Calculated properties

hexagonal Pt3InSb in P-6m2
functional: HSE
calculated band gap: 0.00 eV